Calculated properties

1. initially bare rutile GeO2(110), after adsorbing 2.8 HCl per nm², reaction HCl(g) → HCl(surface, split or whole), 1.07 nm² cell: HSE06//r²SCAN+rVV10 (remark: not checked against measurements; sensitive to the slab's thickness) mean ΔE_rxn from zero up to this coverage -1.46 eV, mean reaction energy between 1.9 nm⁻² and this coverage -1.36 eV
2. Rh(100) + 0.9 I/nm² (adsorbed on the bare surface), reaction HI(g) → I(surface) + 1/2 H2(g), 1.15 nm^2 surface supercell: RPBE//r²SCAN+rVV10 (remark: r2SCAN+rVV10 missed its lab check) mean ΔE_rxn from zero up to this coverage -1.98 eV
3. originally adsorbate-free Ge(100) with buckled dimer rows in p(2×2) order, with 6.3 N nm⁻² added by adsorption, reaction 1/2 N2(g) → N(surface), 1.28 nm^2 surface supercell: r²SCAN+rVV10 (remark: this method missed its lab check on metals; a rebuilt layer, which a real surface needn't reach) mean reaction energy between 3.1 nm⁻² and this coverage 0.10 eV
4. α-Al2O3(1-102) (initially bare) at a coverage of 12.3 HF/nm², reaction HF(g) → HF(surface, split or whole), 1.22 nm^2 surface supercell: rev-vdW-DF2//r²SCAN+rVV10 (remark: not checked against measurements; a rebuilt layer, which a real surface needn't reach) mean ΔE_rxn from zero up to this coverage -1.60 eV, mean reaction energy between 8.2 nm⁻² and this coverage -0.76 eV
5. Ir(100) + 0.9 Br/nm² (adsorbed on the bare surface), reaction 1/2 Br2(g) → Br(surface), 1.18 nm^2 surface supercell: rev-vdW-DF2//r²SCAN+rVV10 (remark: r2SCAN+rVV10 missed its lab check) mean ΔE_rxn from zero up to this coverage -2.03 eV
6. initially bare tetragonal SrTiO3(001), SrO-ended, after replacing 7.4 O per nm² by S, reaction O(surface) + 1/2 S2(g) → S(surface) + 1/2 O2(g), 1.21 nm^2 surface supercell: rev-vdW-DF2//r²SCAN+rVV10 (remark: not checked against measurements; a rebuilt layer, which a real surface needn't reach) mean ΔE_rxn from zero up to this coverage 1.46 eV
7. OH-terminated Si(111) face (OH:Si = 1:1 in the top layer) after 2.6 OH per nm² are replaced by Cl, reaction OH(surface) + 1/2 Cl2(g) → Cl(surface) + 1/2 O2(g) + 1/2 H2(g), 1.15 nm^2 surface supercell: r²SCAN+rVV10 (remark: this method missed its lab check on metals) mean ΔE_rxn from zero up to this coverage 1.34 eV
8. clean GaAs(110) surface after uptake of 4.4 O atoms/nm², reaction 1/2 O2(g) → O(surface), 1.35 nm^2 surface supercell: r²SCAN+rVV10 (remark: this method missed its lab check on metals; a rebuilt layer, which a real surface needn't reach) mean ΔE_rxn from zero up to this coverage -2.60 eV, mean reaction energy between 2.2 nm⁻² and this coverage -2.64 eV
9. initially bare hexagonal La2O3(0001), after adsorbing 1.7 HCl per nm², reaction HCl(g) → HCl(surface, split or whole), 1.20 nm² cell: RPBE//r²SCAN+rVV10 (remark: not checked against measurements) mean ΔE_rxn from zero up to this coverage -1.31 eV, mean reaction energy between 0.8 nm⁻² and this coverage -1.36 eV
10. initially bare GaN(10-10) with 3.0 N per nm² removed and 3 Br put in place of each, reaction N(surface) + 3 HBr(g) → 3 Br(surface) + NH3(g), 0.99 nm^2 surface supercell: HSE06//r²SCAN+rVV10 (remark: not checked against measurements; a rebuilt layer, which a real surface needn't reach) mean ΔE_rxn from zero up to this coverage -3.42 eV, mean reaction energy between 2.0 nm⁻² and this coverage -2.35 eV
11. initially bare monoclinic WO3(001), after replacing 0.9 O per nm² by 2 Cl each, reaction O(surface) + Cl2(g) → 2 Cl(surface) + 1/2 O2(g), 1.08 nm² cell: HSE06//r²SCAN+rVV10 (remark: not checked against measurements) mean ΔE_rxn from zero up to this coverage 0.77 eV
12. 4H-SiC(0001), with one H on each top Si atom, after adsorbing 6.1 HF per nm², reaction HF(g) → HF(surface, split or whole), 0.98 nm² cell: RPA@PBEsol//r²SCAN+rVV10 (remark: r2SCAN+rVV10 missed its lab check on metals; a rebuilt layer, which a real surface needn't reach; on the hexagonally stacked one of this polytype's two terraces) mean ΔE_rxn from zero up to this coverage -0.93 eV
13. diamond(111), with one H on each top C atom, after replacing 1.1 H per nm² by F, reaction H(surface) + HF(g) → F(surface) + H2(g), 0.88 nm^2 surface supercell: HSE06//r²SCAN+rVV10 (remark: r2SCAN+rVV10 missed its lab check on metals) mean ΔE_rxn from zero up to this coverage 0.84 eV